Computed values

N dopant at the O site of amorphous In-Ga-O with cation ratio In:Ga = 3:1, in place of an O atom that was bonded to four In atoms at 2.13, 2.21, 2.31 and 2.64 Å / HSE06 (relaxed in HSE06) (remark: a learned potential made the glass; not checked against measurements, and a related check on crystals missed; the RPA puts such levels lower in energy; one site in one model) / (-1/+1) CTL below the CBM 0.52 eV